{"formula": "Ta2WSe4Te2", "sg": "P3m1, no. 156", "case": "As_Se (site 2 of 4), 1-in-16 replacement", "xc": "rVV10", "remark": "doubtful: the cell's symmetry or starting geometry may have kept it from a lower structure", "DOS within ~0.4 eV of EF [states/eV per atom]": 0.611}
{"formula": "Nb7Rh", "sg": "R-3m, no. 166", "case": "neutral H_i, supercell size: 32 atoms", "xc": "r2SCAN", "DOS within ~0.4 eV of EF [states/eV per atom]": 0.799}
{"formula": "D019 Fe3Ga", "xc": "r2SCAN", "DOS within ~0.4 eV of EF [states/eV per atom]": 0.614, "spin polarization around the Fermi energy [%]": -43.93, "largest on-site spin moment [μ_B]": 2.639, "measured": "Fe3Ga (Fm-3m): ordered moment = 2.18 μB (for Fe, 298 K, site D)"}
{"formula": "Ti2V2W3", "sg": "R-3m, no. 166", "case": "neutral Va_Ti, supercell size: 28 atoms", "xc": "PBEsol", "DOS within ~0.4 eV of EF [states/eV per atom]": 1.235}
{"formula": "CaScHf2N4", "sg": "Imma, no. 74", "case": "neutral Hf_Sc, supercell size: 32 atoms", "xc": "r2SCAN", "DOS within ~0.4 eV of EF [states/eV per atom]": 0.183}
{"formula": "Nb3WV2C6", "sg": "Pm", "case": "neutral Nb vacancy (site 2 of 3), 24-atom cell", "xc": "HSE06", "DOS within ~0.4 eV of EF [states/eV per atom]": 0.289}
{"formula": "NbW4Si10", "sg": "I4/mmm, no. 139", "case": "As_Si (site 3 of 5), with 5% arsenic", "xc": "r2SCAN", "DOS within ~0.4 eV of EF [states/eV per atom]": 0.173}
{"formula": "TiOsRuSi", "sg": "F-43m, no. 216", "case": "Nb_Ti, with 25% niobium", "xc": "PBEsol", "DOS within ~0.4 eV of EF [states/eV per atom]": 0.626}
{"formula": "Cu4GaP10", "sg": "R3m, no. 160", "case": "neutral Va_Cu (4-fold site), supercell size: 30 atoms", "xc": "HSE06", "DOS within ~0.4 eV of EF [states/eV per atom]": 0.374}
{"formula": "SrPd2Bi2", "sg": "P-1, no. 2", "case": "Mg_Bi (5-fold site), 1-in-12 replacement", "xc": "HSE06", "DOS within ~0.4 eV of EF [states/eV per atom]": 0.386}
{"formula": "MgYGe", "sg": "I4/mmm, no. 139", "case": "Al_Ge, 1-in-10 replacement", "xc": "r2SCAN", "DOS within ~0.4 eV of EF [states/eV per atom]": 0.356}
{"formula": "Y2CuZnAs2O2", "sg": "P-4m2", "xc": "HSE06", "DOS within ~0.4 eV of EF [states/eV per atom]": 0.147}